Computed values

Co (space group P63/mmc), (0001) cleavage through a layer of substitutional Ca on Co sites, 4.78 Ca per nm² or 1 per 4 primitive cells of the plane, neutral cell, cut between atomic planes 1.98 Å apart, with Ca on the relaxed surface after cleaving by DFT-PBEsol -> Bader charge on Ca 1.18 e, shortest Ca-Co interatomic distance 2.862 angstrom, z(Ca) − z(topmost host atom) 1.47 angstrom, local magnetic moment on Ca 0.08 μB
Ca_i in amorphous Ga2O3, charge +2, mean over cells by DFT (r2SCAN) (remark: a learned potential made the glass) -> QTAIM charge of Ca at the transition state of migration 1.58 e, total magnetic moment at the transition state of migration 0.0 μB, d_min(Ca–X), X = any atom, migration saddle point 2.21 angstrom, transition-state strain energy of the glass matrix for migration 4.74 eV
Ru (space group P63/mmc), substitutional Ca atom by DFT (r2SCAN) -> Bader charge on Ca 1.14 e, local magnetic moment on Ca 0 μB, relaxation volume ΔV_rel 7.9 Å^3, shortest Ca-Ru interatomic distance 2.74 angstrom
TiSi (space group Pnma), Ca-for-Si substitution by DFT (r2SCAN) -> Bader charge on Ca 0.97 e, local magnetic moment on Ca 0 μB, relaxation volume ΔV_rel 14.0 Å^3, shortest Ca-Ti interatomic distance 2.48 angstrom, shortest Ca-Si interatomic distance 2.76 angstrom